DFT results

* Mg2SiO4 (magnesium orthosilicate) [Fd-3m, no. 227]: DFT-r2SCAN lattice thermal conductivity in r2SCAN at 300 K in the best direction 33.37 W/(m K)
* CuGa3As2Te2 [P-4m2]: DFT-r2SCAN lattice thermal conductivity in r2SCAN at 300 K in the best direction 15.29 W/(m K)
* dolomite-type barium titanium borate: DFT-r2SCAN lattice thermal conductivity in r2SCAN at 300 K in the best direction 3.31 W/(m K)
* brownmillerite-type dicalcium aluminate: DFT-r2SCAN lattice thermal conductivity in r2SCAN at 300 K in the best direction 6.24 W/(m K)